{"compound": "Co₂Ni₄Al₉", "space_group": "R3", "method": "BEEF-vdW", "electronic DOS in a window of about ±0.4 eV centered on the Fermi energy [states/eV per atom]": 0.459, "ΔE_mix vs. P3̄m1 Co₂Al₃ and P3̄m1 Ni₂Al₃ [meV/atom]": -6.874}
{"compound": "RbAuC₂", "space_group": "P4/mmm", "system": "(110)-oriented surface, slab thickness = 15.8 Å", "method": "optB88-vdW", "valence band maximum below the vacuum level [eV]": 4.95}
{"compound": "Ni₇RuSi₁₂", "space_group": "C222", "method": "GGA-PBEsol", "formation energy from the elements [eV per atom]": -0.30}
{"compound": "Mn₂PtNi₉", "space_group": "Cmmm", "system": "neutral Pt-on-Ni antisite defect (Pt_Ni) (site 4 of 4), 24 atoms per supercell", "method": "r2SCAN meta-GGA", "average nearest-neighbor outward relaxation at the defect site [Å]": 0.046, "maximum host-atom displacement Δr_max [Å]": 0.069}
{"compound": "Cd₅HgS₄Se₂", "space_group": "P3m1", "system": "neutral Cd-site vacancy (V_Cd) (site 4 of 5), 36 atoms per supercell", "method": "GGA-PBEsol", "remark": "doubtful: the moment doesn't fit the electron count, so bands are partly filled on this k-mesh", "total magnetic moment per cell [Bohr magnetons]": 1.262, "largest single-site spin moment (m_max) [Bohr magnetons]": 0.159}
{"compound": "Hf5Mn4Ga", "space_group": "P4/mmm", "method": "GGA-PBEsol", "elastic constant C13 [GPa]": 112.3, "elastic constant C33 [GPa]": 239.3, "elastic constant C44 [GPa]": 53.28, "largest single-site spin moment (m_max) [Bohr magnetons]": 0.892, "ν_VRH": 0.324, "longitudinal sound velocity v_l (polycrystalline) [km/s]": 4.429}
{"compound": "Ca2MoO5", "space_group": "C2", "system": "(100) surface, 8.6 Å film", "method": "r2SCAN meta-GGA", "CBM depth below vacuum [eV]": 2.46}
{"compound": "SnCo₃Ge₂", "space_group": "P6/mmm", "system": "neutral Sn-site vacancy (V_Sn), 36 atoms per supercell", "method": "r2SCAN meta-GGA", "average nearest-neighbor outward relaxation at the defect site [Å]": -0.078, "maximum host-atom displacement Δr_max [Å]": 0.078}
{"compound": "Sc₃Zn₄Al₂", "space_group": "C2/m", "system": "(110)-oriented surface, slab thickness = 7.7 Å", "method": "HSE06 hybrid DFT", "computed bandgap [eV]": 0.00}
{"compound": "BaRh₂In", "space_group": "R3̄m", "system": "(112̄0)-oriented surface, slab thickness = 6.9 Å", "method": "HSE06 hybrid DFT", "vacuum work function [eV]": 3.20}
{"compound": "Y₂CoIr₂Rh", "space_group": "C2/m", "method": "MACE-MPA-0 (machine-learned potential)", "formation energy from the elements [eV per atom]": -0.67}
{"compound": "Mg₃CrN₄", "space_group": "Pmn2₁", "system": "Si-for-N substitution (Si_N) (site 1 of 3), x_Si = 6.25%", "method": "LDA+U", "total magnetic moment per cell [Bohr magnetons]": 1.001, "largest single-site spin moment (m_max) [Bohr magnetons]": 1.092}
{"compound": "wurtzite CdO", "system": "(112̄0)-oriented surface, slab thickness = 14.5 Å", "method": "HISS", "valence band maximum below the vacuum level [eV]": 6.92}
{"compound": "LaO2", "space_group": "Amm2", "method": "GGA-PBEsol", "computed bandgap [eV]": 2.30}
{"compound": "BaGe₂", "space_group": "Pnma", "method": "HSE06 hybrid DFT", "computed maximum gap around the Fermi energy [eV]": 0.974, "computed gap between the highest occupied and lowest unoccupied levels [eV]": 0.974, "experimental value": "band gap 1.0 eV (orthorhombic)"}
{"compound": "Au₂Ag", "space_group": "I4₁/amd", "system": "neutral Ag-site vacancy (V_Ag), 24-atom cell, Au-rich growth conditions", "method": "r2SCAN meta-GGA", "formation enthalpy [eV]": 0.52}
{"compound": "Cu₃BiSe₄", "space_group": "Pmn2₁", "system": "(110)-oriented surface, slab thickness = 10.4 Å", "method": "DFT-LDA", "remark": "doubtful: it includes the strain energy of another functional's geometry", "E_surf [J/m²]": 0.42}
{"compound": "BaIrPtGa₂", "space_group": "P4/nmm", "method": "GGA-PBEsol", "electronic DOS in a window of about ±0.2 eV centered on the Fermi energy [states/eV per atom]": 0.438}
{"compound": "LiBaSb", "space_group": "P63/mmc", "system": "neutral Sb vacancy, 24-atom cell, from the pure elements", "method": "DFT-LDA", "remark": "doubtful: it includes the strain energy of another functional's geometry", "formation enthalpy [eV]": 3.73}
{"compound": "La2Pd6P", "system": "(0001) film, about 11 Å thick (on the ordered crystal's own axes), with Ni for the outermost Pd", "method": "r2SCAN meta-GGA", "vacuum work function [eV]": 3.56}
{"compound": "TaRuFeAl", "space_group": "F4̄3m", "method": "r2SCAN meta-GGA", "volume per atom [Å^3/atom]": 13.7}
{"compound": "AuAgF₅", "space_group": "C2/c", "system": "Cd-for-Ag substitution (Cd_Ag), on 1 of 4 sublattice sites", "method": "HSE06+D3(BJ)", "computed gap between the highest occupied and lowest unoccupied levels [eV]": 2.294, "total magnetic moment per cell [Bohr magnetons]": 1, "largest single-site spin moment (m_max) [Bohr magnetons]": 0.628}
{"compound": "BaSr", "space_group": "P-3m1", "system": "(10-10) surface, 14.7 Å film", "method": "HSE06 hybrid DFT", "electronic DOS in a window of about ±0.2 eV centered on the Fermi energy [states/eV per atom]": 1.311}
{"compound": "Cu₃AsSe₄", "space_group": "P4̄3m", "system": "Br-for-Se substitution (Br_Se), on 1 of 16 sublattice sites", "method": "DFT-LDA", "remark": "doubtful: it includes the strain energy of another functional's geometry", "substitution energy [eV]": -0.53}